DFT results

Q: What does DFT-LDA give for KPbIrH6 (F-43m, cubic)?
A: The frequency of the lowest Γ-point optical mode (negative values denote imaginary frequencies) is 59.35 1/cm.